{"compound": "bare W(110)", "system": "Mo(CO)6 adsorbed on a full inhibitor layer of acetic acid (bound by AcOH → C2H3O2* + ½ H2; 7.4 per nm²), less one molecule per cell,, 1.48 nm² cell", "method": "optB88-vdW//r2SCAN+rVV10", "remark": "not checked against measurements", "molecular adsorption energy (negative if bound) [eV]": -0.46}
{"compound": "methylated amorphous SiO2 (a model of SiOCH), with 2.8 Si-CH3 and 1.4 OH per nm²", "system": "bis(cyclopentadienyl)ruthenium adsorbed on a full inhibitor layer of bis(dimethylamino)dimethylsilane (bound by SiMe2(NMe2)2 + H* → SiC4H12N* + C2H7N; 0.7 per nm²), 1.45 nm² cell", "method": "transition-state theory on ωB97M-V//r2SCAN+rVV10", "remark": "not checked against measurements; one patch of a glass that a learned potential made; the slab may have a lower form; with estimated vibrations", "Arrhenius activation energy of molecular desorption (250 °C) [eV]": 0.58, "log10 of the rate constant of molecular desorption in s⁻¹ (150 °C)": 9.3, "log10 of the rate constant of molecular desorption in s⁻¹ (250 °C)": 10.7, "log10 of the rate constant of molecular desorption in s⁻¹ (350 °C)": 11.6}
{"compound": "amorphous InGaZnO4 (cooled at 270 K/ps)", "system": "O atom (bonded to 1 In, 1 Ga and 2 Zn; 3.83 Å from the defect) at an O vacancy (charge +2; the missing O was bonded to 1 In and 2 Zn; nearest metals Zn at 1.9 Å, Zn at 2.3 Å, In at 2.4 Å, Zn at 3.3 Å and In at 3.3 Å)", "method": "r2SCAN", "remark": "such values missed their lab check; a learned potential made the glass; the sign means little, as η is near 1", "quadrupole coupling C_Q of ¹⁷O [MHz]": 2.24, "field-gradient asymmetry η": 0.95}
{"compound": "ligand dissociation (Al(N(CH3)2)3Br* → Al(N(CH3)2)2Br* + N(CH3)2*) on the Al termination of Al3Ta(110)", "method": "harmonic transition-state theory on rev-vdW-DF2", "remark": "this method missed its lab check on barriers; the barrier may be too low, as DFT didn't follow the whole path", "log10 of the forward rate constant in s⁻¹ (200 °C)": 10.3, "log10 of the forward rate constant in s⁻¹ (300 °C)": 10.7, "log10 of the forward rate constant in s⁻¹ (400 °C)": 11.0, "log10 of the backward rate constant in s⁻¹ (300 °C, per site at unit coverages)": 0.7}
{"compound": "amorphous In-Ga-O with In:Ga = 1:2", "system": "In atom (with a share of the trapped electrons; neighbours O at 2.12, 2.15, 2.18 and 2.62 Å; nearest metal In at 2.72 Å; 2.85 Å from the defect) at interstitial H (charge -1; as a hydroxyl; nearest metals Ga at 2.4 Å, In at 2.5 Å, In at 2.8 Å, Ga at 2.9 Å and Ga at 3.0 Å)", "method": "LAK on r2SCAN geometries", "remark": "such values missed their lab check, which had only other elements; a learned potential made the glass; it may ionize in a larger cell; metals trap two of the electrons, and in HSE06 such forms are almost never as stable as charge +1", "quadrupole coupling C_Q of ¹¹⁵In [MHz]": -289, "field-gradient asymmetry η": 0.40}
{"compound": "Br2 adsorbed on bare Mo(110)", "system": "coverage 0.89 per nm², reacted: split into 2 × Br (on Mo), 1 Br-Br bond opened", "method": "r2SCAN+rVV10", "net Bader charge on the adsorbate's original atoms [e]": -1.11, "work function change on adsorption [eV]": -0.21}
{"compound": "gaseous Ir(SiH3)(CO)2⁻", "system": "doublet, anion of: dicarbonyl(silyl)iridium", "method": "ωB97X-D3(BJ)", "Ir-Si distance [Å]": 2.305, "Ir-C distance (center to ligand) [Å]": 1.883, "C-Ir-C angle [degrees]": 157, "C-Ir-Si angle [degrees]": 93}
{"compound": "aqueous Ge-Si scission with NH2O⁻ as the etching species (Ge(SiH3)(OH)2-SiH3 cluster for SiGe)", "system": "plus 3 explicit H2O, etchant conc. 1 M, proceeding associatively", "method": "r2SCAN-D4/SMD//B3LYP-D4", "remark": "this method missed its lab check; the change with temperature is unreliable; ωB97M-V's barriers for Ge and SiGe are far above those from measured etch rates", "log10 of the Eyring rate per bond in s⁻¹ (80 °C, 1 mol/L of etchant)": -0.4}
{"compound": "HfO2(-111) (monoclinic, clean surface)", "system": "band of the antisymmetric Hf-O stretch of O bonded to three Hf (mixed with the skeletal bend at Hf bonded to seven O; one mode per cell) at the reacting site after the step HfCl4 → HfCl3* + Cl*, A_cell = 1.3 nm²", "method": "PBEsol", "remark": "such values missed their lab check in r2SCAN+rVV10; the product may have lower forms", "harmonic wavenumber [cm-1]": 681}
{"compound": "the reaction SiH2N(C(CH3)(NCH3))(CH3)* → Me-amd* + SiH2* on Ni-terminated δ-Ni2Si(100) (axes b < a < c)", "system": "Me-amd: N,N'-dimethylacetamidinate", "method": "harmonic transition-state theory on rev-vdW-DF2", "remark": "this method missed its lab check on barriers; no saddle was found on the path", "log10 of the forward rate constant in s⁻¹ (200 °C)": 8.9, "log10 of the forward rate constant in s⁻¹ (300 °C)": 9.9, "log10 of the forward rate constant in s⁻¹ (400 °C)": 10.6, "log10 of the backward rate constant in s⁻¹ (300 °C, per site at unit coverages)": 11.5}
{"compound": "c-elemental silicon", "system": "vanadium on a lattice site, net charge: -1, unpaired electrons: 2, free-carrier scattering omitted", "method": "PBEsol (partly with r2SCAN force constants) + T-matrix and Boltzmann transport", "remark": "the same calculation in r2SCAN missed its lab check on dopants that give free carriers; leaves out scattering by the defect's spin or reorientation; from a small supercell, whose images affect the defect strongly", "threshold defect concentration (lowering the lattice thermal conductivity at 300 K by 10%) [cm⁻³]": 4.7e+18, "threshold defect concentration (lowering the lattice thermal conductivity at 300 K by 50%) [cm⁻³]": 1.1e+20}
{"compound": "CaPt2Ge2", "space_group": "P4/nmm, tetragonal", "method": "r2SCAN + spin-orbit coupling", "remark": "not checked against measurements; the lattice has imaginary phonons at 295 K in one or more functionals", "Fermi surface area summed over both spins [Å⁻²]": 20.8, "mean Fermi velocity [×10⁵ m/s]": 6.00, "density of states at the Fermi level [states/(eV atom)]": 0.419}